First-principles data

- a-SiO$_2$ with OH coverage of 4.1 nm⁻², C atom (in a molecule with no bond to the surface; bonded to 3 H and C) of intact adsorbed EtCOOH, areal coverage of 0.69 per square nanometer: PBEsol ΔSCF on r²SCAN+rVV10 geometries (remark: its lab check passed, but had no case like this; one small patch, and a learned potential made the glass; the surface is metastable, as it has a lower form) BE(C 1s) relative to E$_{vac}$ of the surface prior to adsorption (single-line experimental calibration) 289.92 eV